Simulation summary

K₃NaFe₂O₈ (#164) was studied in r2SCAN+U and HSE06, where its centre of the most intense infrared absorption band equals 849 cm⁻¹, its intensity of the strongest IR band equals 2150 km/mol, its total infrared absorption intensity equals 4485 km/mol and its largest ωLO among the polar modes equals 966 cm⁻¹.
Within r2SCAN+rVV10 and r2SCAN, Bi2WO4(TeO3)2 (C2/c) is found to have a centre of the most intense infrared absorption band of 547 cm⁻¹, an intensity of the strongest IR band of 4192 km/mol, a total infrared absorption intensity of 17096 km/mol and a largest ωLO among the polar modes of 899 cm⁻¹.
Within r2SCAN, MgScRhO₄ (#74) is found to have a centre of the most intense infrared absorption band of 486 cm⁻¹, an intensity of the strongest IR band of 747 km/mol, a total infrared absorption intensity of 4908 km/mol and a largest ωLO among the polar modes of 688 cm⁻¹.
BaC₂O₂N₂ (#167) was studied in r2SCAN, where its centre of the most intense infrared absorption band equals 1475 cm⁻¹, its intensity of the strongest IR band equals 2056 km/mol, its total infrared absorption intensity equals 5535 km/mol and its largest ωLO among the polar modes equals 1568 cm⁻¹.
Within r2SCAN+rVV10 and r2SCAN, C18H16N14O2Zn (P-1) is found to have a centre of the most intense infrared absorption band of 3242 cm⁻¹, an intensity of the strongest IR band of 5273 km/mol, a total infrared absorption intensity of 15551 km/mol and a largest ωLO among the polar modes of 3382 cm⁻¹.
Gd₂Cu(SO₄)₂(TeO₃)₂ (#2) was studied in r2SCAN and HSE06, where its centre of the most intense infrared absorption band equals 1187 cm⁻¹, its intensity of the strongest IR band equals 2395 km/mol, its total infrared absorption intensity equals 14897 km/mol and its largest ωLO among the polar modes equals 1249 cm⁻¹.
CuMg₂InS₄ (#121) was studied in r2SCAN, where its centre of the most intense infrared absorption band equals 347 cm⁻¹, its intensity of the strongest IR band equals 789 km/mol, its total infrared absorption intensity equals 2427 km/mol and its largest ωLO among the polar modes equals 402 cm⁻¹.
ZrSnF₆ (#13) was studied in r2SCAN+rVV10 and r2SCAN, where its centre of the most intense infrared absorption band equals 397 cm⁻¹, its intensity of the strongest IR band equals 742 km/mol, its total infrared absorption intensity equals 3787 km/mol and its largest ωLO among the polar modes equals 590 cm⁻¹.
Within r2SCAN, GaRhF₆ (#148) is found to have a centre of the most intense infrared absorption band of 548 cm⁻¹, an intensity of the strongest IR band of 1057 km/mol, a total infrared absorption intensity of 2390 km/mol and a largest ωLO among the polar modes of 650 cm⁻¹.
Within r2SCAN+U and HSE06, BaMo₂O₂(P₂O₇)₂ (#14) is found to have a centre of the most intense infrared absorption band of 957 cm⁻¹, an intensity of the strongest IR band of 4395 km/mol, a total infrared absorption intensity of 21577 km/mol and a largest ωLO among the polar modes of 1301 cm⁻¹.
Within r2SCAN+rVV10 and r2SCAN, Zn₂GeTe₄ (#121) is found to have a centre of the most intense infrared absorption band of 179 cm⁻¹, an intensity of the strongest IR band of 352 km/mol, a total infrared absorption intensity of 851 km/mol and a largest ωLO among the polar modes of 233 cm⁻¹.
FeZrF₆ (#2) was studied in r2SCAN+U and HSE06, where its centre of the most intense infrared absorption band equals 500 cm⁻¹, its intensity of the strongest IR band equals 760 km/mol, its total infrared absorption intensity equals 2959 km/mol and its largest ωLO among the polar modes equals 644 cm⁻¹.